DFT results

Task: estimate the DFT (PBEsol) result for Sr3CaS4 (P4/mmm) (-1.5% (100) biaxial strain).
Answer: calculated smallest valence-to-conduction band gap at the same k-point 2.150 eV

Q: What does DFT (PBEsol) give for Ra2NaO6Cl (Fm-3m)?
A: The calculated smallest valence-to-conduction band gap at the same k-point is 0.782 eV.